DFT results

r²SCAN molecular dynamics gives the recoil ejection of Mg from the surface of fluorinated MgO(111), with 13.1 bridging F per nm² (Mg launched straight out along the surface normal, E_recoil = 16.58 eV, 3×Mg-O + 3×Mg-F bonds, 0.96 Å under the highest atom, A = 0.91 nm², T = 0 K, one run) a force pulling the Mg back (at 37.94 fs) of 3.47 eV/Å, a force pulling the Mg back (at 45.22 fs) of 2.50 eV/Å, a force pulling the Mg back (at 55.34 fs) of 1.48 eV/Å, a force pulling the Mg back (at 66.87 fs) of 0.73 eV/Å and a force pulling the Mg back (at 77.29 fs) of 0.34 eV/Å.